DFT results

Task: estimate the PBE result for the neutral fluorine interstitial in monoclinic Si2GeO6 [C2, #5] (periodic cell with 36 atoms).
Answer: net spin moment of the cell 1 μB and largest spin moment on one atom 0.421 μB

Q: What does PBEsol give for a neutral vacancy in fcc Co (periodic cell with 27 atoms) (remark: doubtful)?
A: The net spin moment of the cell is 42.75 μB.

Task: estimate the r²SCAN+rVV10 result for an oxygen dopant on a fluorine site in tetragonal CdF2 [I4/mmm, #139] (doped with 6.25% oxygen and biaxially strained by -1.2% in the (001) plane).
Answer: net spin moment of the cell 1 μB and largest spin moment on one atom 0.646 μB

Task: estimate the r²SCAN+rVV10 result for a neutral tellurium-on-bismuth antisite defect in a sheet of Bi2Sb2SeTe5 (periodic cell with 20 atoms) (remark: doubtful: the moment doesn't fit the electron count, so bands are partly filled on this k-mesh).
Answer: net spin moment of the cell 0.555 μB and largest spin moment on one atom 0.166 μB